Relaxed structures from a DFT study of interstitial O near the interface of SiO2 on 4H-SiC(1-100)

They can include metastable forms and reference structures, such as a clean host or a free molecule. Learned potentials proposed many of the starting structures, and made any amorphous part.

A periodic cell (C80H4O70Si112, charge +1, net moment 1 μB), relaxed in r2SCAN:
266
Lattice="12.3112 0 0 0 10.0772 0 -0.1149 0.7693 25.09" pbc="T T T"
Si 7.622 5.237 0.12
Si 4.493 5.361 0.133
C 4.595 7.25 0.136
C 7.765 7.133 0.167
C 1.501 7.221 0.224
H 3.041 10.066 0.17
Si 10.812 5.237 0.293
Si 1.486 5.332 0.301
C 10.768 7.113 0.341
Si 5.942 2.814 0.866
Si 9.342 2.827 0.967
C 9.203 4.644 1.027
C 6.037 4.671 0.963
Si 6.16 7.797 1.025
Si 0.004 2.682 1.141
Si 3.014 2.825 1.109
Si 3.057 7.806 1.121
C 6.183 9.713 1.144
C 0 4.571 1.162
C 3.035 4.716 1.171
Si 9.226 7.781 1.177
Si 12.302 7.806 1.174
C 3.054 9.672 1.196
C 9.19 9.711 1.172
C 12.25 9.679 1.196
C 7.634 2.387 1.436
Si 1.51 0.226 2.045
Si 4.604 0.243 2.014
C 1.534 2.118 2.03
C 4.58 2.146 1.967
C 10.722 2.123 2.037
Si 10.731 0.221 2.088
Si 7.673 10.055 2.163
O 7.62 1.652 2.628
Si 6.098 5.204 2.826
C 6.16 7.111 2.832
Si 9.207 5.201 2.865
Si 12.293 5.219 2.939
Si 3.048 5.272 2.938
C 9.212 7.102 2.928
C 12.293 7.12 2.928
C 3.061 7.16 2.907
C 7.654 4.522 3.733
Si 1.52 2.724 3.817
Si 4.587 2.725 3.785
Si 10.74 2.717 3.822
C 1.518 4.612 3.835
C 4.594 4.608 3.79
C 10.731 4.597 3.8
Si 7.67 7.67 3.834
Si 10.755 7.735 3.827
Si 1.52 7.761 3.822
Si 4.61 7.757 3.775
C 10.74 9.633 3.842
C 1.508 9.65 3.818
C 4.607 9.655 3.793
C 7.674 9.535 3.909
Si 7.665 2.678 4.055
Si 3.055 0.192 4.7
Si 6.119 0.156 4.74
Si 12.288 0.191 4.723
C 3.059 2.089 4.686
C 6.095 2.063 4.748
C 12.28 2.09 4.697
Si 9.222 0.148 4.764
C 9.233 2.058 4.771
Si 1.51 5.231 5.615
Si 4.593 5.226 5.579
Si 7.665 5.189 5.593
Si 10.741 5.223 5.592
C 1.515 7.125 5.601
C 4.604 7.123 5.562
C 7.672 7.068 5.596
C 10.749 7.114 5.6
Si 3.048 2.704 6.473
Si 6.108 2.693 6.514
Si 9.232 2.693 6.545
Si 12.279 2.706 6.486
C 3.058 4.595 6.489
C 6.12 4.577 6.465
C 9.212 4.578 6.483
C 12.27 4.595 6.492
Si -0.027 7.741 6.504
Si 3.062 7.741 6.483
Si 6.135 7.723 6.484
Si 9.214 7.721 6.502
C -0.028 9.63 6.494
C 3.053 9.63 6.476
C 6.134 9.612 6.499
C 9.217 9.611 6.521
C 1.501 2.078 7.354
C 4.578 2.066 7.351
C 7.668 2.068 7.373
C 10.767 2.076 7.418
Si 4.587 10.247 7.374
Si 7.674 10.249 7.393
Si 1.51 10.259 7.38
Si 10.759 10.254 7.414
Si 6.125 5.215 8.246
C 6.146 7.105 8.25
Si 3.057 5.218 8.285
Si 9.21 5.219 8.276
Si 12.264 5.222 8.286
C -0.036 7.115 8.286
C 3.065 7.113 8.266
C 9.214 7.109 8.274
Si 1.489 2.693 9.136
Si 4.588 2.697 9.105
Si 7.666 2.697 9.148
C 1.492 4.583 9.149
C 7.658 4.585 9.105
C 4.596 9.607 9.133
Si 10.76 2.706 9.21
C 4.608 4.586 9.171
C 10.731 4.598 9.215
Si 1.516 7.738 9.158
Si 4.622 7.723 9.153
Si 7.677 7.738 9.165
Si 10.734 7.74 9.195
C 1.504 9.626 9.156
C 7.682 9.623 9.158
C 10.76 9.629 9.186
C 3.049 2.04 9.927
C 6.109 2.062 9.974
C 9.201 2.071 10.036
Si 3.06 10.22 10.023
Si 6.129 10.255 10.012
C -0.009 2.092 10.12
Si -0.019 10.265 10.097
Si 9.22 10.265 10.064
Si 1.486 5.23 10.924
Si 7.647 5.227 10.859
C 1.52 7.121 10.932
C 4.665 7.106 10.935
C 7.682 7.124 10.944
Si 4.648 5.213 10.994
Si 10.721 5.252 11.03
C 10.714 7.144 11
Si 3.034 2.693 11.628
Si 6.066 2.668 11.732
Si 9.212 2.678 11.814
C 3.034 4.581 11.751
C 9.123 4.554 11.785
Si 3.11 7.691 11.785
Si -0.026 7.76 11.817
Si 6.174 7.793 11.842
C 3.073 9.561 11.803
C 6.138 9.666 11.775
C 9.222 9.686 11.849
Si -0.011 2.75 11.944
C 6.207 4.542 11.867
C -0.042 4.645 11.932
Si 9.177 7.809 11.888
C -0.018 9.621 11.888
C 4.514 2.081 12.603
C 7.605 2.108 12.645
C 1.612 2.043 12.664
C 10.738 2.081 12.729
Si 1.567 10.215 12.7
Si 4.59 10.267 12.668
Si 7.649 10.319 12.689
Si 10.764 10.285 12.803
O 8.697 4.938 13.155
O 3.281 6.919 13.237
O 12.247 7.102 13.317
Si 7.155 4.442 13.539
Si 2.99 5.327 13.463
O 6.382 7.48 13.467
O 8.973 7.55 13.517
Si 0.082 5.503 13.621
H 10.671 2.469 13.756
O 7.306 2.828 13.897
O 2.123 2.513 13.963
Si 3.767 2.765 14.141
H 4.623 9.807 14.071
O 1.561 5.237 14.203
O 1.715 9.707 14.227
O 7.608 9.706 14.201
O 4.008 4.394 14.33
Si 7.653 8.075 14.348
O 10.821 9.817 14.371
O 11.367 5.086 14.791
O 6.652 5.118 14.88
O 4.206 2.068 15.503
O 2.787 7.737 15.743
Si 1.751 8.992 15.674
O 7.643 7.795 15.939
Si 11.182 9.404 15.903
O 0.228 8.51 15.971
O 11.008 3.096 16.443
Si 11.32 4.684 16.358
Si 6.102 5.161 16.399
O 5.068 6.41 16.457
O 9.944 8.672 16.604
O 11.509 0.613 16.806
Si 3.98 7.526 16.835
O 2.269 10.098 16.752
Si 4.192 2.838 16.931
O 5.481 3.783 16.972
O 2.949 3.864 17.082
O 0.438 4.937 17.118
O 10.109 5.461 17.074
O 4.612 9.027 17.105
Si 8.496 8.348 17.243
O 7.406 5.275 17.299
Si 11.69 2.04 17.461
O 0.929 2.431 17.705
Si 3.573 10.152 17.727
Si 1.523 3.937 17.818
O 4.156 1.574 17.951
Si 8.797 5.541 18.018
O 7.757 9.639 17.95
O 3.24 7.097 18.219
O 8.676 7.15 18.357
O 11.023 2.165 18.923
O 8.913 4.374 19.158
O 3.162 9.593 19.196
O 1.791 4.357 19.356
Si 8.013 10.218 19.476
Si 3.322 8.014 19.553
O 9.592 9.813 19.584
O 7.885 1.799 19.767
O 4.811 7.786 20.134
Si 8.567 3.25 20.306
O 11.688 8.167 20.325
Si 11.28 2.171 20.521
O 2.084 7.596 20.481
O 7.012 9.335 20.464
Si 10.675 9.394 20.703
Si 1.188 4.357 20.851
O 11.549 0.649 21.024
O 0.195 3.093 21.013
Si 6.113 8.076 21.035
O 9.9 2.778 21.106
O 0.365 5.748 21.061
Si 0.599 7.353 21.057
O 6.955 6.69 21.188
O 7.793 4.189 21.428
O 2.423 4.172 21.925
O 9.667 9.012 21.906
Si 7.808 5.666 22.117
O 9.237 6.458 22.359
O 5.504 8.307 22.518
O 0.6 7.925 22.563
Si 9.374 7.94 23.037
O 2.94 8.963 23.074
Si 2.721 4.546 23.463
Si 1.413 8.812 23.616
Si 4.476 8.927 23.571
O 4.063 5.476 23.728
O 7.292 5.5 23.669
O 0.807 10.336 23.683
O 4.987 10.476 23.702
O 10.526 0.814 23.895
O 7.653 1.022 23.857
O 1.441 5.46 23.894
O 8.005 8.333 23.88
H 10.791 5.584 23.978
O 10.651 8.181 24.016
Si 6.151 1.169 24.501
O 5.736 2.757 24.537
Si 12.01 1.054 24.555
Si 9.108 1.26 24.551
O 9.318 2.895 24.595
O 2.839 3.308 24.557
O -0.078 2.676 24.759

A periodic cell (C80H4O70Si112, charge +2), relaxed in r2SCAN:
266
Lattice="12.3112 0 0 0 10.0772 0 -0.1149 0.7693 25.09" pbc="T T T"
Si 7.613 5.236 0.112
Si 4.485 5.356 0.132
C 4.596 7.244 0.134
C 7.764 7.129 0.163
C 1.5 7.214 0.221
H 3.039 10.061 0.163
Si 10.816 5.211 0.294
Si 1.489 5.327 0.296
C 10.756 7.101 0.339
Si 5.93 2.814 0.853
Si 9.369 2.811 0.95
C 9.181 4.635 1.042
C 6.045 4.668 0.974
Si 6.157 7.794 1.022
Si 0.014 2.675 1.137
Si 3.014 2.822 1.105
Si 3.055 7.802 1.119
C 6.184 9.715 1.137
C 0.002 4.565 1.162
C 3.035 4.712 1.173
Si -0.005 7.796 1.174
Si 9.218 7.776 1.178
C 3.055 9.668 1.19
C 9.191 9.711 1.165
C 12.248 9.67 1.19
C 7.647 2.396 1.424
Si 1.512 0.219 2.043
Si 4.602 0.241 2.01
C 1.538 2.112 2.029
C 4.587 2.146 1.962
C 10.728 2.12 2.031
Si 10.735 0.215 2.084
Si 7.673 10.049 2.151
O 7.618 1.695 2.604
Si 6.096 5.213 2.836
C 6.159 7.118 2.83
Si 9.205 5.208 2.88
Si 12.294 5.22 2.941
Si 3.046 5.274 2.939
C 9.211 7.107 2.928
C 12.292 7.12 2.928
C 3.06 7.161 2.906
C 7.652 4.537 3.742
Si 1.521 2.726 3.816
Si 4.587 2.732 3.785
Si 10.743 2.722 3.821
C 1.518 4.613 3.835
C 4.594 4.613 3.791
C 10.731 4.6 3.8
Si 7.669 7.68 3.831
Si 10.756 7.739 3.828
Si 1.52 7.763 3.823
Si 4.608 7.762 3.775
C 10.74 9.637 3.839
C 1.508 9.651 3.817
C 4.607 9.66 3.79
C 7.674 9.556 3.901
Si 7.665 2.703 4.079
Si -0.022 0.194 4.723
Si 3.055 0.195 4.7
Si 6.116 0.164 4.74
C 3.06 2.092 4.684
C 6.096 2.071 4.745
C 12.28 2.093 4.694
Si 9.224 0.156 4.764
C 9.233 2.066 4.767
Si 1.51 5.235 5.617
Si 4.591 5.233 5.582
Si 7.663 5.204 5.601
Si 10.741 5.229 5.595
C 1.515 7.129 5.601
C 4.604 7.129 5.561
C 7.671 7.083 5.593
C 10.749 7.12 5.598
Si 3.047 2.71 6.474
Si 6.109 2.703 6.519
Si 9.233 2.702 6.548
Si 12.28 2.711 6.486
C 3.058 4.6 6.489
C 6.12 4.585 6.467
C 9.211 4.587 6.484
C 12.269 4.599 6.492
Si -0.026 7.746 6.504
Si 3.061 7.746 6.484
Si 6.133 7.732 6.485
Si 9.215 7.73 6.502
C -0.028 9.634 6.493
C 3.053 9.635 6.475
C 6.134 9.621 6.497
C 9.217 9.619 6.519
C 4.578 2.072 7.35
C 1.501 2.082 7.352
C 7.668 2.076 7.372
C 10.767 2.082 7.416
Si 1.511 10.264 7.38
Si 4.587 10.254 7.375
Si 7.674 10.256 7.394
Si 10.76 10.259 7.414
Si 6.122 5.224 8.25
C 6.145 7.113 8.249
Si 3.056 5.225 8.287
Si 9.21 5.227 8.279
Si 12.264 5.228 8.287
C -0.037 7.12 8.285
C 3.065 7.119 8.266
C 9.213 7.116 8.272
Si 1.489 2.699 9.135
Si 4.587 2.705 9.107
Si 7.665 2.706 9.149
C 1.491 4.588 9.149
C 7.657 4.592 9.107
C 4.597 9.614 9.134
Si 10.762 2.712 9.208
C 4.607 4.593 9.173
C 10.729 4.602 9.216
Si 1.515 7.744 9.159
Si 4.621 7.731 9.155
Si 7.677 7.745 9.165
Si 10.734 7.745 9.195
C 1.504 9.631 9.156
C 7.682 9.631 9.157
C 10.76 9.633 9.185
C 3.048 2.046 9.928
C 6.109 2.069 9.974
C 9.201 2.078 10.036
Si 3.059 10.226 10.025
Si 6.129 10.262 10.014
C -0.009 2.096 10.12
Si -0.018 10.268 10.098
Si 9.222 10.268 10.065
Si 1.485 5.235 10.926
Si 7.643 5.236 10.859
C 1.519 7.126 10.933
C 4.665 7.114 10.936
C 7.681 7.132 10.943
Si 4.644 5.222 10.997
Si 10.725 5.254 11.031
C 10.712 7.146 10.999
Si 3.034 2.701 11.63
Si 6.06 2.678 11.729
Si 9.22 2.679 11.808
C 3.032 4.588 11.754
C 9.114 4.56 11.794
Si 3.109 7.697 11.787
Si -0.027 7.762 11.82
Si 6.174 7.799 11.845
C 3.074 9.568 11.803
C 6.139 9.676 11.777
C 9.223 9.69 11.849
Si -0.011 2.754 11.942
C 6.205 4.549 11.87
C -0.044 4.647 11.934
Si 9.177 7.812 11.889
C -0.018 9.624 11.888
C 4.514 2.088 12.605
C 1.612 2.045 12.668
C 7.601 2.113 12.654
C 10.735 2.081 12.732
Si 1.567 10.215 12.707
Si 4.59 10.274 12.672
Si 7.655 10.318 12.697
Si 10.767 10.283 12.81
O 8.701 4.933 13.159
O 3.281 6.925 13.237
O 12.243 7.104 13.318
Si 7.147 4.457 13.541
Si 2.988 5.335 13.469
O 6.383 7.48 13.467
O 8.971 7.546 13.515
Si 0.078 5.507 13.629
H 10.668 2.473 13.758
O 7.332 2.835 13.888
O 2.121 2.518 13.962
Si 3.765 2.772 14.148
H 4.625 9.813 14.074
O 1.559 5.24 14.204
O 1.718 9.704 14.229
O 7.612 9.703 14.204
O 4.008 4.4 14.33
Si 7.654 8.072 14.353
O 10.821 9.815 14.372
O 11.361 5.084 14.791
O 6.649 5.115 14.887
O 4.21 2.069 15.502
O 2.787 7.732 15.744
Si 1.752 8.987 15.679
O 7.642 7.788 15.941
Si 11.182 9.399 15.907
O 0.227 8.505 15.968
O 11.007 3.091 16.44
Si 11.318 4.679 16.361
Si 6.101 5.159 16.411
O 5.068 6.407 16.461
O 9.942 8.665 16.601
O 11.508 0.608 16.808
Si 3.979 7.522 16.838
O 2.268 10.095 16.755
Si 4.192 2.833 16.935
O 5.482 3.778 16.977
O 2.948 3.859 17.077
O 0.439 4.933 17.113
O 10.109 5.455 17.079
O 4.611 9.023 17.108
Si 8.497 8.341 17.247
O 7.409 5.27 17.301
Si 11.689 2.036 17.461
O 0.927 2.427 17.705
Si 3.572 10.147 17.732
Si 1.522 3.932 17.814
O 4.156 1.57 17.952
Si 8.799 5.536 18.023
O 7.756 9.632 17.95
O 3.239 7.092 18.221
O 8.677 7.145 18.362
O 11.02 2.16 18.922
O 8.912 4.371 19.166
O 3.161 9.588 19.2
O 1.791 4.353 19.352
Si 8.012 10.212 19.475
Si 3.32 8.009 19.555
O 9.59 9.804 19.588
O 7.886 1.791 19.768
O 4.808 7.78 20.143
Si 8.568 3.24 20.305
O 11.689 8.158 20.322
Si 11.281 2.165 20.518
O 2.086 7.59 20.488
O 7.016 9.327 20.467
Si 10.68 9.388 20.698
Si 1.188 4.349 20.844
O 0.196 3.086 21.014
Si 6.115 8.069 21.031
O 11.551 10.72 21.025
O 9.9 2.769 21.11
O 0.365 5.739 21.064
Si 0.599 7.344 21.052
O 6.956 6.682 21.188
O 7.79 4.172 21.435
O 2.425 4.164 21.921
O 9.682 9.004 21.914
Si 7.802 5.651 22.111
O 9.233 6.441 22.366
O 5.518 8.302 22.523
O 0.593 7.915 22.563
Si 9.371 7.926 23.028
O 2.942 8.947 23.07
Si 2.722 4.537 23.455
Si 1.413 8.802 23.605
Si 4.477 8.917 23.561
O 4.065 5.468 23.73
O 7.286 5.49 23.67
O 0.814 10.329 23.681
O 4.978 10.472 23.701
O 7.654 1.003 23.844
O 10.53 0.797 23.892
O 1.442 5.449 23.895
O 8.013 8.334 23.884
H 10.767 5.545 23.982
O 10.654 8.135 24.02
Si 12.016 1.045 24.547
Si 6.153 1.154 24.486
Si 9.108 1.239 24.534
O 5.764 2.751 24.532
O 9.306 2.881 24.582
O 2.848 3.302 24.555
O -0.082 2.669 24.756

A periodic cell (C80H4O70Si112), relaxed in r2SCAN:
266
Lattice="12.3112 0 0 0 10.0772 0 -0.1149 0.7693 25.09" pbc="T T T"
C 4.589 7.15 0.129
Si 7.618 5.144 0.153
Si 4.512 5.255 0.166
C 7.757 7.047 0.173
C 1.49 7.161 0.223
H 3.026 10.014 0.15
Si 10.754 5.118 0.325
Si 1.471 5.274 0.306
C 10.754 7 0.347
Si 5.991 2.666 0.947
Si 9.22 2.661 1.044
C 6.07 4.557 1.035
Si 6.146 7.731 1.008
Si 12.29 2.622 1.147
Si 2.997 2.769 1.123
C 9.143 4.521 1.083
Si 3.053 7.749 1.109
C 6.127 9.592 1.065
C 9.226 9.606 1.098
C 12.297 4.514 1.169
C 3.024 4.661 1.184
Si 9.229 7.728 1.155
Si 12.283 7.744 1.164
C 3.04 9.617 1.176
C 12.242 9.618 1.176
C 7.566 1.906 1.525
Si 7.652 0.092 1.929
Si 1.498 0.182 2.029
Si 4.595 0.192 1.982
C 1.516 2.074 2.037
C 4.54 2.095 1.976
C 10.725 2.063 2.043
Si 10.721 0.173 2.062
O 8.143 2.565 2.651
C 6.153 7.122 2.83
Si 6.114 5.216 2.879
Si 9.174 5.208 2.901
Si 12.278 5.198 2.939
Si 3.043 5.254 2.941
C 3.058 7.144 2.907
C 9.211 7.114 2.923
C 12.286 7.102 2.933
Si 1.515 2.711 3.814
Si 4.585 2.727 3.771
Si 10.733 2.708 3.823
C 1.51 4.603 3.839
C 4.587 4.612 3.802
C 10.72 4.596 3.81
Si 10.746 7.744 3.822
Si 1.515 7.753 3.814
Si 4.611 7.765 3.766
Si 7.673 7.765 3.783
C 1.505 9.64 3.815
C 10.733 9.64 3.838
C 4.609 9.66 3.781
C 7.679 9.686 3.772
C 7.642 4.703 3.893
Si 7.711 2.869 4.161
Si 3.057 0.198 4.684
Si 6.143 0.217 4.676
Si 9.206 0.221 4.727
Si 12.282 0.198 4.711
C 3.061 2.095 4.69
C 6.125 2.116 4.702
C 12.282 2.095 4.708
C 9.259 2.117 4.856
Si 1.506 5.242 5.612
Si 10.735 5.245 5.596
Si 4.593 5.25 5.583
Si 7.664 5.323 5.641
C 1.514 7.137 5.602
C 4.607 7.149 5.563
C 10.746 7.138 5.603
C 7.675 7.197 5.596
Si -0.029 2.727 6.488
Si 3.048 2.727 6.466
Si 6.12 2.739 6.496
C 3.056 4.617 6.493
C 6.123 4.63 6.485
C 9.21 4.638 6.516
C 12.268 4.616 6.499
Si -0.029 7.762 6.497
Si 3.063 7.762 6.475
Si 6.134 7.79 6.473
Si 9.218 7.785 6.497
C -0.029 9.652 6.494
C 3.054 9.652 6.471
C 6.139 9.674 6.465
C 9.218 9.666 6.502
Si 9.253 2.742 6.585
C 4.587 2.105 7.34
Si 4.594 10.287 7.349
C 1.506 2.102 7.359
C 7.669 2.114 7.383
Si 1.511 10.283 7.37
Si 7.677 10.294 7.376
Si 10.759 10.294 7.404
C 10.784 2.115 7.453
C 6.147 7.15 8.245
Si 3.056 5.245 8.284
Si 12.263 5.248 8.287
Si 6.122 5.257 8.253
Si 9.217 5.265 8.29
C -0.036 7.142 8.288
C 3.065 7.141 8.267
C 9.216 7.155 8.277
Si 1.492 2.72 9.135
Si 4.593 2.73 9.096
C 7.658 4.626 9.117
Si 4.623 7.758 9.144
C 4.601 9.642 9.12
Si 7.665 2.737 9.15
Si 10.769 2.74 9.226
C 1.492 4.61 9.155
C 4.608 4.619 9.179
C 10.734 4.632 9.233
Si 1.516 7.765 9.154
Si 7.678 7.778 9.159
Si 10.736 7.774 9.193
C 1.505 9.653 9.155
C 7.683 9.662 9.15
C 10.761 9.662 9.184
C 3.055 2.07 9.926
C 6.109 2.096 9.977
C 9.202 2.106 10.044
Si 3.063 10.25 10.012
Si 6.131 10.289 10.003
C 0 2.121 10.135
Si -0.017 10.294 10.093
Si 9.22 10.299 10.057
Si 1.486 5.256 10.926
Si 7.649 5.26 10.864
C 1.521 7.147 10.935
C 4.666 7.136 10.932
C 7.683 7.158 10.943
Si 4.648 5.242 10.993
Si 10.723 5.282 11.039
C 10.716 7.174 11.003
Si 3.037 2.72 11.626
Si 6.068 2.697 11.731
Si 9.213 2.708 11.818
C 3.035 4.607 11.756
C 9.124 4.585 11.796
Si 3.112 7.717 11.78
Si -0.025 7.785 11.819
Si 6.175 7.822 11.837
C 3.076 9.589 11.798
C 6.139 9.696 11.77
C 9.222 9.715 11.847
C 6.207 4.572 11.873
C -0.04 4.671 11.943
Si 9.179 7.839 11.882
C -0.016 9.647 11.889
Si -0.007 2.775 11.95
C 4.516 2.108 12.604
C 7.605 2.134 12.649
C 1.616 2.068 12.668
C 10.74 2.106 12.736
Si 1.571 10.24 12.697
Si 4.592 10.294 12.661
Si 7.649 10.345 12.687
Si 10.764 10.308 12.801
O 8.696 4.96 13.17
O 3.285 6.943 13.234
O 12.247 7.125 13.322
Si 7.151 4.465 13.54
Si 2.993 5.352 13.464
O 6.381 7.504 13.464
O 8.975 7.575 13.513
Si 0.086 5.528 13.629
H 10.672 2.491 13.764
O 7.303 2.851 13.902
O 2.126 2.535 13.97
Si 3.77 2.788 14.141
H 4.625 9.832 14.064
O 1.567 5.266 14.211
O 1.721 9.729 14.227
O 7.608 9.726 14.2
O 4.007 4.417 14.338
Si 7.654 8.095 14.342
O 10.818 9.826 14.368
O 11.38 5.105 14.809
O 6.642 5.134 14.883
O 4.21 2.078 15.499
O 2.795 7.745 15.728
Si 1.755 8.998 15.665
O 7.647 7.797 15.931
Si 11.182 9.397 15.893
O 0.233 8.508 15.956
O 11.025 3.085 16.435
Si 11.33 4.676 16.368
Si 6.102 5.161 16.403
O 5.069 6.41 16.471
O 9.951 8.657 16.601
O 11.513 0.601 16.802
Si 3.976 7.526 16.83
O 2.269 10.091 16.76
Si 4.193 2.833 16.932
O 5.481 3.782 16.978
O 2.949 3.856 17.087
O 0.443 4.924 17.139
O 10.115 5.432 17.096
O 4.614 9.023 17.106
Si 8.503 8.329 17.242
O 7.411 5.264 17.294
Si 11.695 2.025 17.461
O 0.934 2.414 17.706
Si 3.574 10.143 17.736
Si 1.528 3.919 17.833
O 4.157 1.567 17.949
Si 8.796 5.515 18.032
O 7.758 9.611 17.956
O 3.216 7.097 18.201
O 8.682 7.128 18.354
O 11.023 2.139 18.918
O 8.893 4.337 19.163
O 3.17 9.578 19.204
O 1.807 4.318 19.371
Si 8.008 10.169 19.493
Si 3.319 7.992 19.551
O 9.586 9.767 19.597
O 7.877 1.751 19.775
O 4.815 7.742 20.104
Si 8.555 3.206 20.315
O 11.691 8.121 20.312
Si 11.278 2.128 20.52
O 2.082 7.568 20.473
O 7.009 9.272 20.469
Si 10.672 9.34 20.713
Si 1.196 4.312 20.867
O 0.195 3.05 21.006
Si 6.111 8.002 21.032
O 11.546 10.68 21.01
O 9.897 2.738 21.099
O 0.374 5.706 21.057
Si 0.599 7.313 21.057
O 6.947 6.613 21.17
O 7.772 4.124 21.436
O 2.425 4.115 21.938
O 9.672 8.933 21.909
Si 7.79 5.602 22.136
O 9.225 6.385 22.341
O 5.485 8.192 22.507
O 0.588 7.884 22.557
Si 9.368 7.859 23.043
O 2.936 8.876 23.068
Si 2.725 4.48 23.485
Si 1.41 8.753 23.623
Si 4.473 8.837 23.565
O 4.991 10.393 23.616
O 7.278 5.437 23.682
O 0.826 10.285 23.676
O 10.553 0.768 23.824
O 7.661 0.969 23.836
O 4.086 5.374 23.753
O 1.451 5.412 23.892
O 7.992 8.238 23.872
H 10.72 5.456 24.01
O 10.647 8.079 24.017
Si 12.014 1.004 24.538
Si 6.136 1.08 24.457
Si 9.138 1.201 24.515
O 5.743 2.667 24.577
O 9.358 2.825 24.626
O 2.816 3.241 24.57
O -0.066 2.622 24.757
